* TaV2Ga (space group P4/mmm), Pb substituting for Ga, 1 in 8: DFT-HSE06 DOS within ~0.4 eV of EF 0.597 states/eV per atom
* In3GaN2As2 (space group Cmm2), neutral antisite arsenic on the nitrogen sublattice, calculated in a cell of 32 atoms: TM DOS within ~0.4 eV of EF 0.141 states/eV per atom